hexagonal Cs6MgS4 (P63mc); r2SCAN+rVV10; phonon-screened binding energy E_b of the lowest-energy exciton 0.2545 eV; radius of the lowest-energy exciton including ionic screening 5.3 angstrom; ionic-screening reduction in E_b relative to its value with electronic screening only (lowest exciton, direct or indirect) 36 %; phonon energy ħω below which 90% of the lattice screening arises 39 meV